HfZrO4 in P-1, #2, point defect Mn(Hf), chemically ordered alloy by DD-RSH-CAM -> nearest-neighbour Mn–O distance, charge state +3 1.80 Å, Mn off-site displacement, q = +3 0.43 Å, nearest-neighbour Mn–O distance, charge state +1 1.84 Å, Mn off-site displacement, q = +1 0.29 Å, nearest-neighbour Mn–O distance, charge state 0 1.84 Å, Mn off-site displacement, q = 0 0.30 Å